{"formula": "gaseous Se2⁻", "case": "doublet, anion of: diselenium", "xc": "ωB97X-D3(BJ)", "Se–Se distance [angstrom]": 2.254}